GeSi3O8 (No. 65), neutral antisite germanium on the silicon sublattice (site 1 of 2), 24 atoms per supercell by PBE0@PBE -> calculated largest E_g near the Fermi energy 6.569 eV, calculated E_gap (HOMO-LUMO) 6.569 eV